1. Al2B4N5As (P3m1): rSCAN density of states N(E) averaged over approximately E_F ± 0.4 eV 0.144 states/eV per atom
2. BiO2 (I41/amd): WC density of states N(E) averaged over approximately E_F ± 0.4 eV 0.300 states/eV per atom
3. AsAlB2N4 (P3m1): DFT-LDA density of states N(E) averaged over approximately E_F ± 0.4 eV 0.247 states/eV per atom
4. Sr3ZnFe2O6 (P4/mmm): r2SCAN+rVV10 density of states N(E) averaged over approximately E_F ± 0.4 eV 0.161 states/eV per atom, spin polarization ratio near the Fermi energy -46.93 %, largest atomic spin magnetic moment 3.240 Bohr magnetons
5. HfW2VO8 (P-4m2): DFT (PBEsol) density of states N(E) averaged over approximately E_F ± 0.4 eV 0.439 states/eV per atom, spin polarization ratio near the Fermi energy 8.24 %, largest atomic spin magnetic moment 0.395 Bohr magnetons
6. BiVSe2Te2 (P2/m): r2SCAN meta-GGA density of states N(E) averaged over approximately E_F ± 0.4 eV 0.516 states/eV per atom, largest atomic spin magnetic moment 1.591 Bohr magnetons
7. Ta2Al3C4 (P63/mmc): DFT-LDA density of states N(E) averaged over approximately E_F ± 0.4 eV 0.134 states/eV per atom
8. VW2N3 (R32), R32 order with 67% unlike pairs: RPBE density of states N(E) averaged over approximately E_F ± 0.4 eV 0.495 states/eV per atom